{"formula": "F at the Σ11 (332)[1-10] symmetric tilt grain boundary in bcc Mo", "case": "interstitial, 4.3 solute atoms per nm²", "xc": "r2SCAN", "smallest distance between an fluorine atom and any molybdenum atom [angstrom]": 2.16, "q_Bader(F solute) [e]": -0.82, "change in grain boundary normal expansion with respect to the clean boundary [angstrom]": 0.28}